Calculated properties

When BaRhO6Br [P312] is calculated with DFT-PBEsol (remark: doubtful: two programs disagree under PBEsol), the volume per atom is 15 A^3/atom.
We ran DFT-r2SCAN on Hf<sub>2</sub>La<sub>2</sub>O<sub>5</sub>Se<sub>2</sub> [I4/mmm, No. 139] (-1.5% biaxial strain in the (001) plane) and found that its harmonic average of the effective mass of holes over crystal directions is 0.575 m_0, its strain energy is 5.752 meV per atom and its mean in-plane stress (negative in compression) is -3.253 GPa.